First-principles data

Q: What does r²SCAN give for F substituting for O (next to 1 Ti and 2 V) in TiVO4 (I41md) (1 in 24)?
A: The electronic density of states near the Fermi level (within about 0.4 eV) is 0.206 states/eV per atom, the spin polarization near E<sub>F</sub> is 99.20 %, the net spin magnetic moment per cell is 7 Bohr magnetons and the max. atomic spin moment m<sub>s</sub> is 1.167 Bohr magnetons.

Q: What does r²SCAN give for an Ag atom occupying a Sn lattice site (Ag<sub>Sn</sub>) in SnTi<sub>2</sub> (P6<sub>3</sub>/mmc) (1-in-12 replacement)?
A: The electronic density of states near the Fermi level (within about 0.4 eV) is 0.875 states/eV per atom.

Q: What does r²SCAN give for Al<sub>2</sub>Ga<sub>3</sub>InSb<sub>6</sub> (P2)?
A: The electronic density of states near the Fermi level (within about 0.4 eV) is 0.350 states/eV per atom.

Q: What does MVS give for P substituting for Te (site 2 of 5) in TiPt4Se5Te5 (P3m1) (20% P)?
A: The electronic density of states near the Fermi level (within about 0.4 eV) is 0.302 states/eV per atom, the net spin magnetic moment per cell is 0.085 Bohr magnetons and the max. atomic spin moment m<sub>s</sub> is 0.124 Bohr magnetons.

Q: What does r²SCAN give for W<sub>3</sub>TaSSe<sub>7</sub> (Pm)?
A: The electronic density of states near the Fermi level (within about 0.4 eV) is 0.253 states/eV per atom.

Task: estimate the PBEsol result for a Ga atom occupying a Zn lattice site (Ga<sub>Zn</sub>) (site 2 of 3) in SnIn<sub>3</sub>Zn<sub>4</sub>Ba<sub>2</sub> (C222) (1-in-12 replacement).
Answer: electronic density of states near the Fermi level (within about 0.4 eV) 0.388 states/eV per atom

Q: What does HSE06 give for an Ir atom occupying a Pt lattice site (Ir<sub>Pt</sub>) in L10 PtCo (25% Ir substitution) (remark: doubtful: the cell isn't fully relaxed)?
A: The electronic density of states near the Fermi level (within about 0.4 eV) is 0.268 states/eV per atom, the spin polarization near E<sub>F</sub> is -0.74 %, the net spin magnetic moment per cell is 10.76 Bohr magnetons and the max. atomic spin moment m<sub>s</sub> is 2.453 Bohr magnetons.

Q: What does r²SCAN give for Br substituting for Te in Pd2Te3 (R-3c) (1 in 18) (remark: doubtful: it relaxed to a cell whose proportions differ from the given one's by over 8%)?
A: The electronic density of states near the Fermi level (within about 0.4 eV) is 0.516 states/eV per atom.

Q: What does TASK give for a neutral V vacancy (site 3 of 6) in V16SiC4 (C2/m) (42-atom cell)?
A: The electronic density of states near the Fermi level (within about 0.4 eV) is 0.692 states/eV per atom.

Q: What does PBEsol give for a Fe atom occupying a Rh lattice site (Fe<sub>Rh</sub>) (next to 6 Rh and 6 Ru) in NiRh<sub>3</sub>Ru<sub>4</sub> (P-6m2) (8.33% Fe substitution)?
A: The electronic density of states near the Fermi level (within about 0.4 eV) is 1.192 states/eV per atom, the spin polarization near E<sub>F</sub> is 2.66 % and the max. atomic spin moment m<sub>s</sub> is 2.267 Bohr magnetons.

Q: What does HSE12s give for Ti23PbAu8 (I-4m2)?
A: The electronic density of states near the Fermi level (within about 0.4 eV) is 0.703 states/eV per atom.

Q: What does r²SCAN give for a neutral Nb-on-Al antisite (next to 8 Al and 4 Mo) in TiNbMo2Al12 (I4/mmm) (32-atom cell)?
A: The electronic density of states near the Fermi level (within about 0.4 eV) is 0.346 states/eV per atom.